Si vacancy near the SiO2/4H-SiC interface on the polar faces (model 3), 0.6 Å into the 4H-SiC from interface 1, the Si face, (0001), of 4H-SiC against SiO2, at a site bonded to 3 C + 1 O; TASK (remark: one site in one model; the defect moves or rebonds away from this site; includes a wider rearrangement of the stack; the same calculation in HSE06 missed its lab check); transition level above valence band of 4H-SiC (0/-2) 1.60 eV